DFT results

According to r²SCAN, NaAsP2Se3S3 (R3) has a volume of 25.0 Å³/atom.